Computed values

crystal, symmetry, functional, result
Mn₄SbTe₃, "P4̄3m, No. 215", r2SCAN meta-GGA, formation energy -0.37 eV per atom
Li₃Ni₂RuO₆, "C2/m, No. 12", r2SCAN+U, atomic volume 9.1 Å³ per atom
Ti₃V₂Si₃, "P6₃/mcm, No. 193", r2SCAN meta-GGA, atomic volume 14.2 Å³ per atom
U₂AsN₂, "P3̄m1, No. 164", DFT (PBE), calculated density 11.26 g/cm³; cohesive energy 6.50 eV per atom; electronic density of states at the Fermi level N(EF) 1.39 per eV per atom
RhSn₂, "I4/mcm, No. 140", DFT (PBE), net spin moment 0.00 Bohr magnetons per atom
BaCu₂CdF₈, "I422, No. 97", r2SCAN meta-GGA, formation energy -2.58 eV per atom
(PSBr₃)₂(Br₂), "P1̄, No. 2", r2SCAN+D4, calculated density 3.20 g/cm³; formation energy ΔEcp relative to the most competing phases 44 meV/atom
LiNiFe₄O₈, "R3m, No. 160", r2SCAN+U, formation energy -1.59 eV per atom